First-principles data

According to r²SCAN+rVV10, P3121 GeO2(10-10) on Im-3m Ta(110) (remark: this method missed its lab check) has an out-of-plane static permittivity of the film's bulk crystal of 6.02 and a bulk ε$_{∞}$,zz of the film material (z along the film normal) of 2.99.

According to r²SCAN+rVV10, tetragonal LaOBr(001)/cubic NiAl(110) (remark: this method missed its lab check) has an out-of-plane static permittivity of the film's bulk crystal of 11.1 and a bulk ε$_{∞}$,zz of the film material (z along the film normal) of 4.27.

At the r²SCAN+rVV10 level, rhombohedral Ga$_{2}$O$_{3}$(01$\bar{1}$2)/orthorhombic NiSi(001) (remark: this method missed its lab check) shows an out-of-plane static permittivity of the film's bulk crystal of 13.9 and a bulk ε$_{∞}$,zz of the film material (z along the film normal) of 4.04.

According to r²SCAN+rVV10, C2/c Ta2O5(100) on Fm-3m Pt(111) (remark: this method missed its lab check) has an out-of-plane static permittivity of the film's bulk crystal of 28.0 and a bulk ε$_{∞}$,zz of the film material (z along the film normal) of 5.12.

According to r²SCAN+rVV10, monoclinic ScAl$_{3}$N$_{4}$(010)/hexagonal Ti(10$\bar{1}$1), which rearranged (remark: this method missed its lab check) has an out-of-plane static permittivity of the film's bulk crystal of 9.08 and a bulk ε$_{∞}$,zz of the film material (z along the film normal) of 4.82.

At the r²SCAN+rVV10 level, Pnma SrZrO3(001), distorted by relaxation, on Im-3m Nb(110) (remark: this method missed its lab check) shows an out-of-plane static permittivity of the film's bulk crystal of 31.2 and a bulk ε$_{∞}$,zz of the film material (z along the film normal) of 4.29.

According to r²SCAN+rVV10, SiO$_{2}$(001) (P4$_{1}$2$_{1}$2)/tetragonal MoO$_{2}$(001) (remark: this method missed its lab check) has an out-of-plane static permittivity of the film's bulk crystal of 3.85 and a bulk ε$_{∞}$,zz of the film material (z along the film normal) of 2.24.

According to r²SCAN+rVV10, monoclinic HfO$_{2}$(10$\bar{1}$)/cubic NiAl(110) (remark: this method missed its lab check) has an out-of-plane static permittivity of the film's bulk crystal of 16.1 and a bulk ε$_{∞}$,zz of the film material (z along the film normal) of 4.43.

At the r²SCAN+rVV10 level, R-3m YOF(01-12) on Fm-3m Au(111) (remark: this method missed its lab check) shows an out-of-plane static permittivity of the film's bulk crystal of 12.1 and a bulk ε$_{∞}$,zz of the film material (z along the film normal) of 3.31.

According to r²SCAN+rVV10, ferroelectric orthorhombic HfO$_{2}$(110)/face-centered cubic Au(110) (remark: this method missed its lab check) has an out-of-plane static permittivity of the film's bulk crystal of 20.6 and a bulk ε$_{∞}$,zz of the film material (z along the film normal) of 4.78.

At the r²SCAN+rVV10 level, t-HfO$_{2}$(001)/hexagonal WN(10$\bar{1}$2), which rearranged (remark: this method missed its lab check) shows an out-of-plane static permittivity of the film's bulk crystal of 16.9 and a bulk ε$_{∞}$,zz of the film material (z along the film normal) of 4.48.

According to r²SCAN+rVV10, tetragonal LaOF(001)/rock-salt NbN(100) (remark: this method missed its lab check) has an out-of-plane static permittivity of the film's bulk crystal of 10.7 and a bulk ε$_{∞}$,zz of the film material (z along the film normal) of 3.15.

At the r²SCAN+rVV10 level, tetragonal LaOBr(001)/hexagonal Co(10$\bar{1}$0) (remark: this method missed its lab check) shows an out-of-plane static permittivity of the film's bulk crystal of 11.1 and a bulk ε$_{∞}$,zz of the film material (z along the film normal) of 4.27.

At the r²SCAN+rVV10 level, cubic ZrO$_{2}$(110) (distorted by relaxation)/cubic FeCo(110) (remark: this method missed its lab check) shows an out-of-plane static permittivity of the film's bulk crystal of 37.8 and a bulk ε$_{∞}$,zz of the film material (z along the film normal) of 5.33.

At the r²SCAN+rVV10 level, monoclinic ScAl$_{3}$N$_{4}$(010)/face-centered cubic Pt(111) (remark: this method missed its lab check) shows an out-of-plane static permittivity of the film's bulk crystal of 9.08 and a bulk ε$_{∞}$,zz of the film material (z along the film normal) of 4.82.

According to r²SCAN+rVV10, cubic BaF$_{2}$(111)/body-centered cubic Nb(110) (remark: this method missed its lab check) has an out-of-plane static permittivity of the film's bulk crystal of 7.33 and a bulk ε$_{∞}$,zz of the film material (z along the film normal) of 2.30.

According to r²SCAN+rVV10, orthorhombic YF$_{3}$(010)/rutile-type IrO$_{2}$(100) (remark: this method missed its lab check) has an out-of-plane static permittivity of the film's bulk crystal of 8.93 and a bulk ε$_{∞}$,zz of the film material (z along the film normal) of 2.59.

According to r²SCAN+rVV10, P4/nmm LaOCl(001) on Fm-3m Ag(100) (remark: this method missed its lab check) has an out-of-plane static permittivity of the film's bulk crystal of 10.5 and a bulk ε$_{∞}$,zz of the film material (z along the film normal) of 3.95.

According to r²SCAN+rVV10, Pca21 HfO2(100) on Fm-3m NbN(100) (remark: this method missed its lab check) has an out-of-plane static permittivity of the film's bulk crystal of 18.5 and a bulk ε$_{∞}$,zz of the film material (z along the film normal) of 4.67.

According to r²SCAN+rVV10, cubic ZrO$_{2}$(110) (distorted by relaxation)/cubic Fe(110) (remark: this method missed its lab check) has an out-of-plane static permittivity of the film's bulk crystal of 37.8 and a bulk ε$_{∞}$,zz of the film material (z along the film normal) of 5.33.

At the r²SCAN+rVV10 level, monoclinic Al$_{2}$O$_{3}$(100)/rutile-type IrO$_{2}$(101) (remark: this method missed its lab check) shows an out-of-plane static permittivity of the film's bulk crystal of 8.03 and a bulk ε$_{∞}$,zz of the film material (z along the film normal) of 3.01.

At the r²SCAN+rVV10 level, P4/nmm LaOBr(001) on Im-3m Mo(100) (remark: this method missed its lab check) shows an out-of-plane static permittivity of the film's bulk crystal of 11.1 and a bulk ε$_{∞}$,zz of the film material (z along the film normal) of 4.27.

According to r²SCAN+rVV10, cubic LaAlO$_{3}$(110) (distorted by relaxation)/face-centered cubic Pd(110) (remark: this method missed its lab check) has an out-of-plane static permittivity of the film's bulk crystal of 29.5 and a bulk ε$_{∞}$,zz of the film material (z along the film normal) of 4.48.

According to r²SCAN+rVV10, P42/nmc ZrO2(001) on Pnma SrRuO3(101) (remark: this method missed its lab check) has an out-of-plane static permittivity of the film's bulk crystal of 18.1 and a bulk ε$_{∞}$,zz of the film material (z along the film normal) of 4.73.

According to r²SCAN+rVV10, cubic BaZrO$_{3}$(110)/cubic NiAl(110) (remark: this method missed its lab check) has an out-of-plane static permittivity of the film's bulk crystal of 50.1 and a bulk ε$_{∞}$,zz of the film material (z along the film normal) of 4.51.

At the r²SCAN+rVV10 level, rhombohedral AlF$_{3}$(01$\bar{1}$2)/orthorhombic NiSi(001) (remark: this method missed its lab check) shows an out-of-plane static permittivity of the film's bulk crystal of 4.84 and a bulk ε$_{∞}$,zz of the film material (z along the film normal) of 1.98.

At the r²SCAN+rVV10 level, P4/nmm LaOCl(001) on Pm-3m RuAl(100) (remark: this method missed its lab check) shows an out-of-plane static permittivity of the film's bulk crystal of 10.5 and a bulk ε$_{∞}$,zz of the film material (z along the film normal) of 3.95.

At the r²SCAN+rVV10 level, t-HfO$_{2}$(100) (distorted by relaxation)/tetragonal TiAl(101) (remark: this method missed its lab check) shows an out-of-plane static permittivity of the film's bulk crystal of 89.9 and a bulk ε$_{∞}$,zz of the film material (z along the film normal) of 4.92.

At the r²SCAN+rVV10 level, monoclinic HfZrO$_{4}$(10$\bar{2}$)/tetragonal Mo$_{2}$N(101), which rearranged (remark: this method missed its lab check) shows an out-of-plane static permittivity of the film's bulk crystal of 20.7 and a bulk ε$_{∞}$,zz of the film material (z along the film normal) of 4.86.

At the r²SCAN+rVV10 level, tetragonal LaOF(001)/hexagonal MoN(10$\bar{1}$0) (remark: this method missed its lab check) shows an out-of-plane static permittivity of the film's bulk crystal of 10.7 and a bulk ε$_{∞}$,zz of the film material (z along the film normal) of 3.15.

At the r²SCAN+rVV10 level, orthorhombic CaZrO$_{3}$(010)/face-centered cubic Pd(100) (remark: this method missed its lab check) shows an out-of-plane static permittivity of the film's bulk crystal of 49.4 and a bulk ε$_{∞}$,zz of the film material (z along the film normal) of 4.23.

At the r²SCAN+rVV10 level, tetragonal LaOCl(001)/cubic Fe(100) (remark: this method missed its lab check) shows an out-of-plane static permittivity of the film's bulk crystal of 10.5 and a bulk ε$_{∞}$,zz of the film material (z along the film normal) of 3.95.